Computed values

Formula  Space group  Case  Method  Result
Cu1 Ga1 Sr1  P63/mmc  -  r²SCAN  resistivity times mean free path, ρλ (along c) 12.07 10⁻¹⁶ Ω m²
Ge1 Nb2  P4/nmm  -  r²SCAN  resistivity times mean free path, ρλ (along c) 16.69 10⁻¹⁶ Ω m²
Ag1 La1 Pt4  P-6m2  -  r²SCAN  resistivity times mean free path, ρλ (along c) 16.60 10⁻¹⁶ Ω m²
Al1 Sb1 Ti1  P4/nmm  lattice fixed to that of TiGaSb  GGA-PBEsol  resistivity times mean free path, ρλ (along c) 15.23 10⁻¹⁶ Ω m²
BaAlAgGe2  I-4m2  on the lattice of BaMgAgGe2  GGA-PBEsol  resistivity times mean free path, ρλ (along c) 20.56 10⁻¹⁶ Ω m²
Ga1 Si1 Ta4  I422  lattice fixed to that of Zr4GaSi  GGA-PBEsol  resistivity times mean free path, ρλ (along c) 10.13 10⁻¹⁶ Ω m²
Ba1 Sb1 Si1  P-6m2  lattice fixed to that of BaGeSi  r²SCAN  resistivity times mean free path, ρλ (along c) 34.18 10⁻¹⁶ Ω m²
Lu1 Pd2 Si2  I4/mmm  -  GGA-PBEsol  resistivity times mean free path, ρλ (along c) 7.310 10⁻¹⁶ Ω m²
L10 AuPd  -  -  r2SCAN-L  resistivity times mean free path, ρλ (along c) 9.231 10⁻¹⁶ Ω m²
Zn2GaAl2  P-3m1  -  GGA-PBEsol  resistivity times mean free path, ρλ (along c) 6.143 10⁻¹⁶ Ω m²
Cd1 Zr4  I4/mmm  -  GGA-PBEsol  resistivity times mean free path, ρλ (along c) 22.19 10⁻¹⁶ Ω m²; Poisson's ratio (Hill average) 0.325; longitudinal speed of sound in a polycrystal 4.488 km/s; transverse speed of sound in a polycrystal 2.284 km/s; elastic Debye temperature 273.2 K
Au2 Nb1 Ta1  P4/mmm  lattice fixed to that of TaNbPd2  r²SCAN  resistivity times mean free path, ρλ (along c) 12.00 10⁻¹⁶ Ω m²
TiCuZn  P63/mmc  -  GGA-PBEsol  resistivity times mean free path, ρλ (along c) 8.838 10⁻¹⁶ Ω m²
Ge2 Nb1 Ta1 Zr2  P-4m2  -  r²SCAN  resistivity times mean free path, ρλ (along c) 30.72 10⁻¹⁶ Ω m²
Al1 Ca1 Mg1 Si2  I-4m2  lattice fixed to that of CaMgGa2Al  GGA-PBEsol  resistivity times mean free path, ρλ (along c) 8.627 10⁻¹⁶ Ω m²
Hf3ZrAl2  P-3m1  on the lattice of Hf3NbAl2  r²SCAN  resistivity times mean free path, ρλ (along c) 9.050 10⁻¹⁶ Ω m²